Crystal & Space group & System & Functional & Remark & Result \\
\hline
Zr₃WN₆ & Ia3̄ & - & r²SCAN & - & atomic volume 12.5 A^3/atom \\
Sr3Ni4Zn4 & Immm & (100) surface, no spin & r²SCAN & - & E_surf 0.85 J/m2 \\
Ba3Sc2O5Te & P4/mmm & - & r²SCAN & - & mass density 5.62 g/cc; energy relative to competing phases -6 meV/atom; cohesive energy 6.00 eV atom⁻¹ \\
K₂B₁₂H₁₂ (potassium dodecahydro-closo-dodecaborate) & Fm3̄ & - & diffusion Monte Carlo on cohesion (with LDA's fixed nodes) & - & E_coh (DMC) 4.36 eV atom⁻¹ \\
TaMnCo₄ & F4̄3m & - & the RPA on a reaction (on r²SCAN's orbitals) & - & energy released on reaction with solid S (RPA) 1.92 eV per S atom \\
Li₂Ba₂Tl & C2/c & - & r²SCAN & - & mass density 4.54 g/cc; energy relative to competing phases 2 meV/atom; cohesive energy 2.11 eV atom⁻¹; D(EF) 0.45 per eV per atom \\
NiMnIn₂O₆ & P2₁/c & (101̄) face & r²SCAN+U & - & E_surf 1.58 J/m2 \\
RbAlBr₆ & P1 & - & r²SCAN+rVV10 & - & bulk elastic modulus 10 GPa \\
Ho₂O₂Te (holmium oxytelluride) & I4/mmm & - & G0W0 from HSE06 & 4f levels left out & lowest direct QP gap from one-shot GW starting from HSE06 3.64 eV; smallest vertical gap relative to the band gap Eg, both from HSE06-based G₀W₀ 1.32 eV \\
V₂Si₂O₇ & P1̄ & - & r²SCAN+U & - & atomic volume 10.8 A^3/atom \\
ZnCo₂O₃(O₂) & C2/m & - & r²SCAN & - & bulk elastic modulus 129 GPa \\
Ag₃SbS₄ & I4̄2m & - & r²SCAN & - & ΔEf -0.18 eV atom⁻¹ \\